[CCSD(T)//ωB97X-D3(BJ)] ligand redistribution HfH3F(g) + AlH3(g) → HfH4(g) + AlH2F(g) (remark: not checked against measurements): reaction enthalpy at 298 K = 65.7 kJ/mol
[ωB97M-V//ωB97X-D3(BJ)] the gas-phase abstraction SiH2Cl2 + F → SiHCl2 + HF: reaction enthalpy at 298 K = -174.7 kJ/mol, Gibbs energy of reaction at 100 °C and 1 bar = -184.0 kJ/mol, Gibbs energy of reaction at 200 °C and 1 bar = -186.4 kJ/mol, Gibbs energy of reaction at 300 °C and 1 bar = -188.9 kJ/mol, Gibbs energy of reaction at 400 °C and 1 bar = -191.2 kJ/mol
[PW6B95-D3(BJ)//ωB97X-D3(BJ)] gas-phase abstraction SiH(N(CH3)2)3 + H → SiH(N(CH2)(CH3))(N(CH3)2)2 + H2: reaction enthalpy at 298 K = -57.5 kJ/mol
[ωB97M-V//ωB97X-D3(BJ)] ligand redistribution SiHCl3(g) + In(CH3)3(g) → SiCl3CH3(g) + InH(CH3)2(g) (remark: not checked against measurements): reaction enthalpy at 298 K = -45.2 kJ/mol, Gibbs energy of reaction at 100 °C and 1 bar = -40.2 kJ/mol, Gibbs energy of reaction at 200 °C and 1 bar = -39.5 kJ/mol, Gibbs energy of reaction at 300 °C and 1 bar = -39.0 kJ/mol, Gibbs energy of reaction at 400 °C and 1 bar = -38.6 kJ/mol
[CCSD(T)//ωB97X-D3(BJ)] the gas-phase ligand exchange GeH4 + TiCl4 → GeH3Cl + TiHCl3 (remark: not checked against measurements): reaction enthalpy at 298 K = 110.0 kJ/mol
[ωB97M-V//ωB97X-D3(BJ)] reaction of WCl6 with HBr to form WBrCl5 and HCl in the gas phase (remark: this method missed its lab check on transition metals' reaction enthalpies): reaction enthalpy at 298 K = 2.9 kJ/mol, Gibbs energy of reaction at 100 °C and 1 bar = -1.9 kJ/mol, Gibbs energy of reaction at 200 °C and 1 bar = -3.1 kJ/mol, Gibbs energy of reaction at 300 °C and 1 bar = -4.2 kJ/mol, Gibbs energy of reaction at 400 °C and 1 bar = -5.3 kJ/mol
[PBE0-D3(BJ)//ωB97X-D3(BJ)] the gas-phase ligand exchange ScHCl2 + BH3 → ScH2Cl + BH2Cl (remark: not checked against measurements): reaction enthalpy at 298 K = 126.1 kJ/mol
[ωB97M-V//ωB97X-D3(BJ)] gas-phase ligand exchange Cu(dmap)2 + SiH(CH3)3 → CuH(dmap) + Si(CH3)3(OCH(CH2N(CH3)2)(CH3)), dmap: 1-dimethylamino-2-propoxide (remark: not checked against measurements): reaction enthalpy at 298 K = 34.7 kJ/mol, Gibbs energy of reaction at 100 °C and 1 bar = 20.9 kJ/mol, Gibbs energy of reaction at 200 °C and 1 bar = 17.4 kJ/mol, Gibbs energy of reaction at 300 °C and 1 bar = 13.9 kJ/mol, Gibbs energy of reaction at 400 °C and 1 bar = 10.4 kJ/mol
[PBE0-D3(BJ)//ωB97X-D3(BJ)] gas-phase protolysis Ir(MeCp)(chd) + HBr → Ir(chd)Br + MeCpH, MeCpH: 1-methylcyclopentadiene, chd: 1,3-cyclohexadiene (remark: the same calculation in ωB97M-V missed its lab check on transition metals' reaction enthalpies): reaction enthalpy at 298 K = 85.3 kJ/mol
[CCSD(T)//ωB97X-D3(BJ)] ligand redistribution HfHCl3(g) + SiH4(g) → HfH2Cl2(g) + SiH3Cl(g) (remark: not checked against measurements): reaction enthalpy at 298 K = 128.9 kJ/mol
[ωB97M-V//ωB97X-D3(BJ)] ligand redistribution WOCl4(g) + GeH4(g) → WH(O)Cl3(g) + GeH3Cl(g) (remark: not checked against measurements): reaction enthalpy at 298 K = 4.9 kJ/mol, Gibbs energy of reaction at 100 °C and 1 bar = -7.5 kJ/mol, Gibbs energy of reaction at 200 °C and 1 bar = -10.9 kJ/mol, Gibbs energy of reaction at 300 °C and 1 bar = -14.3 kJ/mol, Gibbs energy of reaction at 400 °C and 1 bar = -17.8 kJ/mol
[PBE0-D3(BJ)//ωB97X-D3(BJ)] homogeneous gas-phase silylation step PtCl2(CO)2 + SiHCl3 → Pt(SiCl3)Cl(CO)2 + HCl (remark: not checked against measurements): reaction enthalpy at 298 K = -34.1 kJ/mol
[PBE0-D3(BJ)//ωB97X-D3(BJ)] gas-phase reaction Hf(MeCp)2(CH3)2 + SiH3OSiOSiH3 → Hf(Si(CH3)(OSiH3)2)(MeCp)2(CH3), second reactant: a molecular model of a twofold Si, which is a silylene; surface modeled: silica (remark: not checked against measurements): reaction enthalpy at 298 K = -187.6 kJ/mol
[CCSD(T)//ωB97X-D3(BJ)] reaction of Ta(CH3)Cl4 with HCl to form TaCl5 and CH4 in the gas phase (remark: the same calculation in ωB97M-V missed its lab check on transition metals' reaction enthalpies): reaction enthalpy at 298 K = -128.1 kJ/mol
[CCSD(T)//ωB97X-D3(BJ)] ligand redistribution HfI4(g) + Zn(C2H5)2(g) → Hf(C2H5)I3(g) + Zn(C2H5)I(g) (remark: not checked against measurements): reaction enthalpy at 298 K = -2.3 kJ/mol
[PW6B95-D3(BJ)//ωB97X-D3(BJ)] gas-phase protolysis MoCp2Cl2 + N2H4 → Mo(NH2NH)CpCl2 + CpH (remark: the same calculation in ωB97M-V missed its lab check on transition metals' reaction enthalpies): reaction enthalpy at 298 K = 40.4 kJ/mol
[r2SCAN-D4//ωB97X-D3(BJ)] gas-phase ligand exchange Ru(MeCp)2 + Al(CH3)3 → Ru(MeCp)(CH3) + Al(MeCp)(CH3)2 (remark: not checked against measurements): reaction enthalpy at 298 K = 291.4 kJ/mol
[PBE0-D3(BJ)//ωB97X-D3(BJ)] ligand redistribution TaH2Cl3(g) + SiH4(g) → TaH3Cl2(g) + SiH3Cl(g) (remark: not checked against measurements): reaction enthalpy at 298 K = 65.0 kJ/mol
[r2SCAN-D4//ωB97X-D3(BJ)] the gas-phase ligand exchange MoF5 + AlI3 → MoF4I + AlFI2 (remark: not checked against measurements): reaction enthalpy at 298 K = -42.8 kJ/mol
[ωB97M-V//ωB97X-D3(BJ)] abstraction reaction RhH(CO)4 + F → Rh(CO)4 + HF in the gas phase (remark: this method missed its lab check on transition metals' reaction enthalpies): reaction enthalpy at 298 K = -272.5 kJ/mol, Gibbs energy of reaction at 100 °C and 1 bar = -280.2 kJ/mol, Gibbs energy of reaction at 200 °C and 1 bar = -282.1 kJ/mol, Gibbs energy of reaction at 300 °C and 1 bar = -283.9 kJ/mol, Gibbs energy of reaction at 400 °C and 1 bar = -285.6 kJ/mol
[r2SCAN-D4//ωB97X-D3(BJ)] reaction of ZrF3I with HI to form ZrF2I2 and HF in the gas phase (remark: the same calculation in ωB97M-V missed its lab check on transition metals' reaction enthalpies): reaction enthalpy at 298 K = 40.9 kJ/mol
[PW6B95-D3(BJ)//ωB97X-D3(BJ)] gas-phase abstraction Ti(N(CH3)2)2Cl2 + O → Ti(CH3NCH2)(N(CH3)2)Cl2 + OH (remark: the same calculation in ωB97M-V missed its lab check on transition metals' reaction enthalpies): reaction enthalpy at 298 K = -109.3 kJ/mol
[PBE0-D3(BJ)//ωB97X-D3(BJ)] vapor-phase conversion of IrCl(CO)3 to Ir(N(CH3)2)(CO)3 by protonolysis with HN(CH3)2 (byproduct HCl) (remark: the same calculation in ωB97M-V missed its lab check on transition metals' reaction enthalpies): reaction enthalpy at 298 K = 88.7 kJ/mol
[PW6B95-D3(BJ)//ωB97X-D3(BJ)] formation of Rh(SiH3)2Cl3 from RhCl3 and Si2H6 by gas-phase oxidative addition (remark: the same calculation in ωB97M-V missed its lab check on transition metals' reaction enthalpies; a ground state's spin is unsure; a species has a lower, rearranged form; an atom bridges the metal and another atom in the product; a species is a high-lying triplet, not what would really form): reaction enthalpy at 298 K = -116.2 kJ/mol